Calculated properties

compound & symmetry & system & method & remark & theoretical E$_g$ [eV] & experiment \\
\hline
B$_2$CoNi & Amm2 & - & r2SCAN & - & 0.00 & - \\
Cd$_3$S$_5$SeZn$_3$ & Pmm2 & - & PBEsol & - & 0.00 & - \\
murashkoite (FeP) & - & +4.5% biaxial strain in the (001) plane & PBE & - & 0.00 & - \\
Ti3Pt3GeSi2 & P-6 & - & LDA & - & 0.00 & - \\
InAlN2 & Pmc21 & - & LDA & - & 1.49 & Al0.5In0.5N (alloy, wurtzite, P63mc): optical gap 2.56 eV (film, sputtered on sapphire, degenerate n-type 10^20-10^21 cm-3, Burstein-Moss shifted) \\
HfN$_2$Nb & P-6m2 & +0.5% biaxial strain in the (0001) plane & TPSS & - & 0.00 & - \\
GaN & P6$_3$/mmc & - & rSCAN & - & 1.77 & GaN (hexagonal): band gap 3.4 eV (298 K, direct, approximate) \\
O$_5$Ta$_2$ & I4/mmm & at 6 GPa & HSE06@PBE & - & 3.58 & O5Ta2 (phase not stated) at ambient pressure: band gap 3.9 eV \\
F$_3$RbV & P6$_3$/mmc & - & PBEsol & doubtful: it relaxed to a cell whose proportions differ from the given one's by over 8% & 0.00 & - \\
LiHN2O6 & R32 & - & r2SCAN & - & 0.00 & - \\
ordered Sn$_{1.5}$Si$_{1.5}$Ge$_2$C & Pmm2 & -2% biaxial strain in the (100) plane & r2SCAN & - & 0.00 & - \\
ordered Al$_{0.125}$In$_{0.125}$Ga$_{0.75}$Sb & F-43m & at 0.5 GPa & r2SCAN & - & 0.41 & - \\